When ZrTi2N3 (#164) (ordering with P3m1 symmetry, 33% of pairs unlike) is calculated with optB86b-vdW (remark: doubtful: it includes the strain energy of another functional's geometry), the energy relative to the P-3m1 order with 33% unlike pairs is 0.013 meV/atom. When LaIn2N3 (P-3m1) (P3m1 order with 17% unlike pairs) is calculated with DFT (LDA) (remark: doubtful: it includes the strain energy of another functional's geometry), the energy relative to the P-3m1 order with 33% unlike pairs is 38.02 meV/atom. When Au2In6Sn (#164) (ordering with P-3m1 symmetry, 17% of pairs unlike) is calculated with LAK (remark: doubtful: it includes the strain energy of another functional's geometry), the energy relative to the P-3m1 order with 33% unlike pairs is -3.731 meV/atom. We ran SevenNet-l3i5 (machine-learned potential) on K2NaCl3 (#164) (ordering with P3m1 symmetry, 17% of pairs unlike) and found that its energy relative to the P-3m1 order with 33% unlike pairs is 0.986 meV/atom.